- B3 MgTe: r2SCAN density ρ 3.71 g cm⁻³, energy relative to competing phases -525 meV atom⁻¹ [experiment: MgTe (wurtzite, P63mc): density 3.85 g/cm³]
- cubic Zn<sub>3</sub>BeSe<sub>4</sub> (P-43m): r2SCAN with the gap of HSE06, with independent particles highest principal refractive index n<sub>max</sub> (1310 nm) 2.46
- orthorhombic Ac<sub>4</sub>As<sub>3</sub>Se (Cmmm): r2SCAN density ρ 7.65 g cm⁻³, energy relative to competing phases -8 meV atom⁻¹, cohesive energy of the solid 5.08 eV per atom, density of states at the Fermi level 0.24 per eV per atom
- tetragonal Mn<sub>3</sub>FeAl<sub>4</sub> (P4/mmm): r2SCAN+DMFT at 600 K with a fixed double counting relative change in ρ at one-tenth of the assumed scattering rate 8 %, paramagnetic-state power factor at 600 K from dynamical mean-field theory 0.0 μW/(cm K²), DMFT-calculated κ<sub>el</sub> at 600 K 10.3 W/mK
- Mn3O5(OH) (Cm), (001) surface: r2SCAN (remark: may be polar) surface formation energy 0.91 J/m2
- Pb3TiO5 (P21): G0W0@r2SCAN electron complexity factor (G0W0) 1.8, m<sub>e</sub>* (G0W0, lightest direction) 1.06 mₑ, m<sub>e</sub>* (G0W0, heaviest direction) 1.86 mₑ, assured electron Fermi-surface complexity factor N<sub>v</sub>*K* at the G₀W₀ level 1.8, assured m*<sub>DOS</sub>,e (G₀W₀) 1.89 mₑ
- orthorhombic ZnAl<sub>2</sub>GeN<sub>4</sub> (Pmn2<sub>1</sub>): r2SCAN volume per atom 10.9 Å3/atom
- orthorhombic MnVO<sub>4</sub> (Cmcm): r2SCAN+U bulk modulus B 104 GPa
- trigonal NaNiIO<sub>6</sub> (P312): r2SCAN+U lattice thermal conductivity along the a axis at room temperature from the Boltzmann transport equation with r2SCAN+U 18.74 W/mK, b-axis lattice thermal conductivity κ<sub>l</sub> at room temperature from Boltzmann transport theory at the r²SCAN+U level 18.74 W/mK, phonon thermal conductivity in the c direction at room temperature from the BTE with r2SCAN+U force constants 1.59 W/mK, phonon thermal conductivity κ<sub>ph</sub> in the direction where it is highest, from the Boltzmann equation with r2SCAN+U at room temperature 18.74 W/mK, mean free path at which the normalized cumulative κ<sub>ph</sub> reaches 0.5 at room temperature in r²SCAN+U BTE calculations 39.2 nm, average κ<sub>L</sub> at room temperature without isotope scattering (r2SCAN+U, phonon BTE) 13.10 W/mK
- CuMnVO4 (Cmcm), temperature: 300: Boltzmann equation in the hybrid HSE06 average phonon broadening relative to mode frequency at room temperature from the BTE with the HSE06 hybrid functional 19.34 %
- triclinic NaGeTe<sub>2</sub> (P-1): r2SCAN density ρ 4.36 g cm⁻³, energy relative to competing phases -16 meV atom⁻¹, cohesive energy of the solid 2.90 eV per atom
- K3AuTe (Cmcm): DD-r2SCANH with spin-orbit coupling theoretical band gap 2.96 eV